Computed values

r2SCAN-D4/SMD//B3LYP-D4 with no outer waters gives the aqueous conversion of [Ba(C3H2O4)(OH)(H2O)5]⁻ (distorted capped trigonal prismatic, singlet, ligand bound by 1 carboxyl O) to [Ba(C3H2O4)(OH)(H2O)3]⁻ (pentagonal bipyramidal, singlet, ligand bound by 3 carboxyl O) (balanced by liquid water; ligand, in any protonation state: malonate) (remark: not checked against measurements) a ΔG⦵ at 25 °C of 0.8 kJ/mol.

r2SCAN meta-GGA predicts that polar orthorhombic (Pca21) Hf0.25Zr0.75O2 with Ge on 3.12% of the cation sites (stress-free, one quasi-random Zr24Hf7GeO64 cell, uniform polarization reversal through the tetragonal structure) (remark: not checked against measurements) has a ferroelectric switching barrier of 27.6 meV per formula unit, an energy of the switched state relative to the initial state, with the dopant sites unchanged of 0.1 meV per formula unit and a spontaneous polarisation along c, taken as half the switched charge of 46.9 μC/cm².

rev-vdW-DF2 predicts that an ordered monolayer of the alcohol C10H5F17O (R-OH → RO* + H*, R = 1H,1H,2H,2H-perfluorodecyl, H* on a surface anion) on adsorbate-free rutile-type GeO2(110) (3.74 molecules per square nanometre, with 2 in the computational cell) (remark: sensitive to the slab's thickness; protons moved, so the layer isn't quite the equation's product) has a no. of gauche bonds in tails of 2 per cell, an average number of molecule–surface bonds of 1 per molecule and an average O–Ge bond length (molecule–surface) of 1.98 Å.

HSE06-D3(BJ)//r2SCAN+rVV10 with a ωB97M-V cluster correction gives the etch step (*O)3Si(OH) + H2O(g) → (*O)2Si(OH)2 + *OH (H2O breaking the Si-O back bond, with a neighbouring group of the surface as the proton's relay) on α-cristobalite SiO2(101) with 4.9 NH2 per nm² (1.63 nm² cell) (remark: not checked against measurements; the surface is metastable, as it has a lower form) an initial-state adsorption energy Ead (negative for binding) of -0.52 eV and an energy change on forming the product from the separated reactants of 0.03 eV.

PBEsol ΔSCF on r2SCAN+rVV10 geometries predicts that a surface Mo atom (bonded to O and 10 Mo, and to Co of the adsorbate; 1.1 Å below the adsorbate-free surface's top heavy atom) beside reacted dicobalt hexacarbonyl tert-butylacetylene (rearranged) on Mo(110) with half a monolayer of O adsorbed at three-fold hollows in a (2×1) pattern (surface concentration Γ = 0.55 nm⁻²) (remark: its lab check passed, but had no case like this; other products may be lower) has a Mo 3d5/2 BE (vs. EF, one-point calibration to experiment) of 228.02 eV and a ΔEB(Mo 3d5/2) relative to the substrate line of 0.12 eV.

PBE0-D3(BJ)/SMD//B3LYP-D4 with 12 explicit outer waters gives the reaction [Cr(C6H5O7)(H2O)3](aq) ⇌ [Cr(C6H5O7)(OH)(H2O)2]⁻(aq) + H⁺(aq) (ligand, in any protonation state: citrate) (remark: the same calculation in ωB97M-V/SMD missed its lab check; the method's mean absolute error on like measurements is 2.2 log units) a pKa value at 25 °C of 6.8.

r2SCAN on r2SCAN+rVV10 geometries predicts that a surface Si atom (bonded to 3 Si, and to C of the adsorbate; level with the adsorbate-free surface's top heavy atom) beside reacted CH2 (turned into CH3 (with H from the slab, on Si)) on Si(111) with a full monolayer of H, one bound to each top Si atom (surface concentration Γ = 0.87 nm⁻²) (remark: other products may be lower) has a net Bader charge of the silicon atom in the ground state of 0.88 e and a Bader charge on core-ionised Si, counting the hole's positive charge of -0.74 e.

ωB97X-D3(BJ) gives the bimolecular gas-phase addition step GeH4 + RuO4 → RuO2(GeH3O)(OH) a reaction entropy ΔSr (298 K, 1 bar) of -106.5 J/(mol K) and a reaction zero-point energy change ΔE_ZPE of 14.7 kJ/mol.

ωB97M-V/C-PCM//B3LYP-D4 gives the aqueous cleavage of the Si-O bond of Si(OH)3-OSi(OSiH3)3 (a cluster model of SiO2) by water (3 further explicit waters, in pure water, associative path) (remark: this method missed its lab check; in ωB97M-V/SMD it lies below a neighboring minimum, so is no barrier from that side) a G(TS1) − G(separated reactants) for Si–O formation at 25 °C of 47.5 kJ/mol, a ΔG‡(TS2, H transfer) measured from the separated reactants at 25 °C of 79.1 kJ/mol and a ΔG(isolated reactants → Si–O cleavage TS4) at 25 °C of 72.1 kJ/mol.

r2SCAN+rVV10 predicts that polar Pca2₁ HfO2 containing Tm on 6.25% of cation sites together with compensating O-site vacancies on 1.56% of O sites (fully relaxed, single Hf30Tm2O63 SQS) has a Z*(Tm), mean of 3.89 e, a Z*(Hf), mean of 5.17 e and a Z*(O), mean of -2.59 e.

DFT (PBEsol) gives Zr/Cu(111) (single adatom, B step, triangular microfacet) (remark: the same calculation in r2SCAN+rVV10 missed its lab check on metal adatoms; the adatom is metastable, as it's lower once it enters or rearranges the surface) a ΔE_ads at the bottom of the step, from the free atom (negative for exothermic adsorption) of -6.122 eV.

harmonic transition-state theory on rev-vdW-DF2 predicts that dissociation of adsorbed TaBr into adsorbed Ta and Br on Al-terminated Al3Ta(110) precovered with 17.9 Ta per nm² (1.4 nm² of surface per periodic cell) (remark: this method missed its lab check on clean surfaces' barriers) has a log10 kf(200 °C) in s⁻¹ of 11.5, a log10 kf(300 °C) in s⁻¹ of 11.6, a log10 kf(400 °C) in s⁻¹ of 11.7 and a log10 kb (s⁻¹ per site, unit coverages) at 300 °C of 9.4.

G0W0@ωB97X-D3(BJ)//ωB97X-D3(BJ) gives gaseous Mo(OMe) (name: methoxomolybdenum) (remark: not checked against measurements) an ionisation energy of occupied level 1, counted from the highest, degenerate levels grouped of 7.5 eV, an ionisation energy of occupied level 2, counted from the highest, degenerate levels grouped of 7.5 eV, an ionisation energy of occupied level 3, counted from the highest, degenerate levels grouped of 8.1 eV, an ionisation energy of occupied level 4, counted from the highest, degenerate levels grouped of 8.6 eV, an ionisation energy of occupied level 5, counted from the highest, degenerate levels grouped of 10.0 eV and an ionisation energy of occupied level 6, counted from the highest, degenerate levels grouped of 10.3 eV.

RPBE gives interstitial B at the metastable form of the coincidence interface of C54 TiSi2(001) with N-terminated wurtzite AlN(000-1) (one solute per 0.79 nm² of interface, 4:9 surface-cell match, rotation angle 0.1°, AlN under 2.5% and 1.9% in-plane strain, a shortest, c longest) (remark: not checked against measurements; an idealized interface, with no sites tried inside the AlN; the clean interface may be only metastable) a lowest segregation energy relative to an interstitial site in bulk TiSi2 (negative = favored) of -1.01 eV.

DFT (PBEsol) predicts that Sr on Al's site in a stack of amorphous Al2O3 between Mo(110) electrodes with 6.2 more O per nm² (2.4 Å from the electrode's outer plane at interface 1, at a site bonded to 5 O, 8.9×10¹³ per cm²) (remark: one site in one model) has a Bader electron transfer from the defect to the electrode of -0.33 and a Bader effective charge of the Sr atom (negative = electrons gained) of 1.47 e.

binary-encounter-Bethe (BEB) theory on Hartree-Fock orbitals with an ωB97M-V threshold gives gaseous PCl2(NEt2) (name: dichloro(diethylamino)phosphine) (remark: not checked against measurements) a total ionisation cross section σ_ion for 10 eV electrons of 0.128 Å².

transition-state theory on PBEsol with r2SCAN+rVV10's prefactor gives a single Pb adatom on Pt(100) (remark: the same calculation in r2SCAN+rVV10 missed its lab check on barriers) a site-to-site jump frequency per path along the easiest direction at 25 °C of 14 s⁻¹, a site-to-site jump frequency per path along the easiest direction at 100 °C of 2300 s⁻¹, a site-to-site jump frequency per path along the easiest direction at 250 °C of 760000 s⁻¹ and a site-to-site jump frequency per path along the easiest direction at 400 °C of 1.9e+07 s⁻¹.

RPBE at r2SCAN's lattice predicts that Hf at the La position neighboring an O self-interstitial in A-type lanthanum oxide (net charge +1, oxygen site of coordination number 6, defect symmetry C1) has a d(O–O) at the defect of 1.473 Å.

PBEsol ΔSCF on r2SCAN+rVV10 geometries gives an F atom (in ClF2; bonded to Cl) of reacted ClF3 (split into ClF2 (on O and Zn) and F (on Zn)) on bare wurtzite ZnO(10-10) (coverage 0.75 per nm²) (remark: its lab check passed, but had no case like this; other products may be lower; less sure, as electrons probably drifted into a level that the hole pulls down) a F 1s BE (vs. E_vac of the adsorbate-free surface, one-point calibration to experiment) of 690.18 eV.

PBEsol at r2SCAN's lattice gives B at the Al position neighboring Ga at the Al position in aluminum nitride (AlN) (C1-symmetric defect with net charge +1) an average distance between the defect B atom and 3 neighboring N atoms of 1.527 Å.

G0W0@ωB97X-D3(BJ)//ωB97X-D3(BJ) predicts that gaseous MoCl3(NMe2) (name: trichloro(dimethylamido)molybdenum) (remark: not checked against measurements) has an ionisation energy of occupied level 19, counted from the highest, degenerate levels grouped of 17.0 eV, an ionisation energy of occupied level 20, counted from the highest, degenerate levels grouped of 21.2 eV, an ionisation energy of occupied level 21, counted from the highest, degenerate levels grouped of 24.1 eV, an ionisation energy of occupied level 22, counted from the highest, degenerate levels grouped of 24.3 eV and an ionisation energy of occupied level 23, counted from the highest, degenerate levels grouped of 28.6 eV.

LAK on r2SCAN geometries gives an O atom (bonded to 3 Ga; 3.11 Å from the defect) at an O vacancy holding one H (charge +1; as H on metal; the missing O was bonded to 3 Ga; nearest metals Ga at 1.8 Å, Ga at 2.1 Å, Ga at 2.9 Å, Ga at 3.1 Å and Ga at 3.7 Å) in amorphous oxide of Ga and Zn in the atomic ratio 5:1 (remark: such values missed their lab check; a learned potential made the glass; includes a lasting rearrangement of the glass) a ¹⁷O quadrupolar coupling constant C_Q of 4.81 MHz.

r2SCAN ΔSCF on r2SCAN+rVV10 geometries predicts that a B atom (bonded to 3 Cl, and to O of the surface) of intact adsorbed BCl3 on amorphous Si2N2O with 1.7 NH2, 3.4 OH and 3.4 NH per nm² (coverage 0.85 per nm²) (remark: not checked against measurements; one small patch, and a learned potential made the glass; the surface is metastable, as it has a lower form; a bond of the surface opens) has a shift in B 1s core ionisation energy relative to boron attached to 3 Cl in BCl3 gas of -2.81 eV, an initial-state contribution to the B 1s core-level shift relative to B bonded to 3 Cl in gas-phase BCl3 of -1.70 eV and a final-state relaxation contribution to the B 1s chemical shift from boron bonded to 3 chlorine atoms in the free BCl3 molecule of -1.11 eV.

r2SCAN meta-GGA gives the N–N interstitial–interstitial complex in rhodium (Rh) (Fm-3m) (108-atom host supercell) (remark: not checked against measurements) an E_bind for the most energetically favourable geometry found (positive if bound) of -0.019 eV.